With r2SCAN, we obtain for La11Ru3C18 (R-3) a nearest-neighbour C–C distance of 1.32 Å, a minimum Ru–C interatomic distance of 1.90 Å and a minimum La–C interatomic distance of 2.64 Å.